HSE06 predicts that monoclinic TiSnSe$_2$Te$_2$ (No. 12) (on the lattice of HfSnSe2Te2) has a density of states within about 0.2 eV of the Fermi level of 0.374 states/eV per atom.
LDA predicts that trigonal NbMoSSe$_3$ (No. 156) has a density of states within about 0.2 eV of the Fermi level of 0.472 states/eV per atom.
vdW-DF-C09 gives orthorhombic TiNi$_5$ (No. 65) a density of states within about 0.2 eV of the Fermi level of 1.047 states/eV per atom.
GGA-PBEsol predicts that trigonal Ta$_2$Ru$_3$C$_2$N$_3$ (No. 156) has a density of states within about 0.2 eV of the Fermi level of 0.496 states/eV per atom.
WC predicts that tetragonal Lu$_2$PtO$_2$ (No. 139) (on the lattice of La2PtO2) has a density of states within about 0.2 eV of the Fermi level of 0.081 states/eV per atom.
LDA gives trigonal Ga$_3$AlAs$_2$N$_2$ (No. 156) a density of states within about 0.2 eV of the Fermi level of 0.092 states/eV per atom.
Measurements on unstrained MnPd (P4/mmm) find an ordered moment of 4.4 μB (for Mn, neutron diffraction). SCAN predicts that B2 MnPd (-2.4% biaxial strain in the (001) plane) (remark: not the ground state) has a density of states within about 0.2 eV of the Fermi level of 0.367 states/eV per atom, a mean Fermi velocity of 6.388 10⁵ m/s, a spin polarisation near the Fermi level of -25.35 % and a largest spin moment on one atom of 4.167 μB.
LDA predicts that hexagonal Ir$_5$In (No. 189) (on the lattice of Pt5In) has a density of states within about 0.2 eV of the Fermi level of 0.943 states/eV per atom.
HSE06 predicts that tetragonal YNiSi (No. 129) has a density of states within about 0.2 eV of the Fermi level of 0.551 states/eV per atom, a shear modulus (Hill average) of 56.79 GPa, a Young's modulus (Hill average) of 143.8 GPa, an elastic constant C11 of 192.8 GPa, an elastic constant C12 of 57.57 GPa and an elastic constant C13 of 68.94 GPa.
optB88-vdW predicts that rhombohedral Ge$_3$Pb$_3$C$_2$ (No. 160) has a density of states within about 0.2 eV of the Fermi level of 0.238 states/eV per atom.
BEEF-vdW predicts that VHf2S2Se4 (C2) has a density of states within about 0.2 eV of the Fermi level of 0.402 states/eV per atom, a spin polarisation near the Fermi level of 89.60 % and a largest spin moment on one atom of 1.280 μB.
r²SCAN gives tetragonal Rb$_2$CrF$_4$ (No. 139) a density of states within about 0.2 eV of the Fermi level of 0.110 states/eV per atom and a spin polarisation near the Fermi level of 100 %.
vdW-DF-cx gives rhombohedral Lu$_2$SbTe (No. 160) a density of states within about 0.2 eV of the Fermi level of 0.569 states/eV per atom and a mean Fermi velocity of 3.745 10⁵ m/s.
HSE06 predicts that BaZnSi3 (I-4m2) (on the lattice of BaZnAl3) has a density of states within about 0.2 eV of the Fermi level of 0.402 states/eV per atom.
GGA-PBEsol gives tetragonal Au$_5$Cu (No. 123) a density of states within about 0.2 eV of the Fermi level of 0.269 states/eV per atom.
HSE06 gives rhombohedral La$_4$Ga$_2$Al (No. 166) a density of states within about 0.2 eV of the Fermi level of 0.882 states/eV per atom.
r²SCAN predicts that orthorhombic Ga$_2$Al$_2$N$_3$Sb (No. 38) (remark: doubtful) has a density of states within about 0.2 eV of the Fermi level of 0.235 states/eV per atom.
HSE06 gives Ti2Si3 (P63/mmc) a density of states within about 0.2 eV of the Fermi level of 0.326 states/eV per atom.
GGA-PBEsol gives Mo3HfCN3 (P4mm) a density of states within about 0.2 eV of the Fermi level of 0.565 states/eV per atom.
HSE12 predicts that rhombohedral Ti$_2$NP (No. 160) (on the lattice of Ti2NAs) has a density of states within about 0.2 eV of the Fermi level of 0.098 states/eV per atom.
HSE06 predicts that tetragonal LaPdGa$_5$ (No. 123) (remark: doubtful) has a density of states within about 0.2 eV of the Fermi level of 0.350 states/eV per atom.
r2SCAN+rVV10 predicts that MgB (R-3m) has a density of states within about 0.2 eV of the Fermi level of 0.216 states/eV per atom, a mean Fermi velocity of 7.358 10⁵ m/s, a Drude plasma energy (mean over directions) of 5.821 eV, a Drude plasma energy (in the basal plane) of 6.246 eV, a Drude plasma energy (along c) of 4.858 eV and a resistivity times mean free path, ρλ (mean over directions) of 13.26 10⁻¹⁶ Ω m².
HSE06 predicts that trigonal In$_4$N$_2$PAs (No. 156) has a density of states within about 0.2 eV of the Fermi level of 0.076 states/eV per atom.
vdW-DF-cx predicts that trigonal Rh$_3$NiGa$_2$ (No. 164) (+1.5% shear strain between [0001] and [11-20]) has a density of states within about 0.2 eV of the Fermi level of 0.971 states/eV per atom, a spin polarisation near the Fermi level of -27.40 % and a largest spin moment on one atom of 0.476 μB.